a-InGaZnO4 at a low density of 5.53 g/cm³, O atom (bonded to 2 In and 1 Ga at 1.88 to 2.09 Å), defect-free, melt-quenched sample 6 by r2SCAN with semicore states (remark: such values missed their lab check; a learned potential made the glass) → C_Q (e²qQ/h) of ¹⁷O 5.12 MHz